{"formula": "Mn₇Ge₂Sb₁₆", "sg": "R3̄", "xc": "DFT-r2SCAN", "max. atomic moment [μB]": 3.86, "μ_0M_s [T]": 0.43, "modulus of the electron spin polarization P(E_F) [%]": 100, "lowest energy among non-FM spin configurations, referenced to FM [meV per magnetic atom]": 34.1}
{"formula": "Al₅Co₂Cu₆Se₁₂", "sg": "P4̄m2", "xc": "DFT-PBEsol", "atomic volume [A^3/atom]": 20.2}